Calculated properties

With DD-RSH-CAM, we obtain for a C_Ga center in ordered Ga0.875Al0.125As in F-43m (chemically ordered alloy, 4a site, 4 As neighbors, mean bond length 2.46 Å) a shortest C–As separation, defect charge +1 of 2.10 Å, a distance of the C atom from the lattice site, charge +1 of 0.01 Å, a shortest C–As separation, defect charge 0 of 2.12 Å, a distance of the C atom from the lattice site, charge 0 of 0.02 Å, a shortest C–As separation, defect charge -1 of 1.98 Å and a distance of the C atom from the lattice site, charge -1 of 1.12 Å.